Computed values

compound; space group; case; method; remark; result
rock-salt SrS; Fm-3m; +3% uniaxial strain along [001], other dimensions held; LAK; -; "hole mass (harmonic mean over directions) 0.618 m_e; energy relative to the unstrained cell 7.826 meV/atom; uniaxial stress, positive in tension 3.048 GPa"
Mo2CoNiP2; P-62m; at 1.5 GPa; GGA-PBE; -; density of states within about 0.4 eV of the Fermi level 0.631 states/eV per atom
CdS2Zn; P3m1; -1.2% biaxial strain in the (10-10) plane; revPBE; -; mean electron mass 0.15 m_e
Ba2BiO6Sc; Fm-3m; P4/mmm order with 100% unlike pairs; LDA; doubtful; hole mass (harmonic mean over directions) 1.132 m_e